Within ωB97M-V/SMD//B3LYP-D4, the third transition state in the aqueous oxidation of the Si-Si bond of Si(OH)2-Si on an edge of a ten-atom cage cut from silicon and capped with H, as on a (100) face (a cluster model of silicon) by H2O2 with HCl (3 further explicit waters, etchant at 1 mol/L, its parts already together, multistep oxidation; at this point: Si-O forms, Si-Si breaks, O-O breaks and H transfer) is found to have a Wiberg bond index of the Si–Si bond to the leaving group of 0.66, an IAO atomic charge at the Si centre of 1.20 e and an IAO partial charge of the leaving silicon atom of 0.02 e.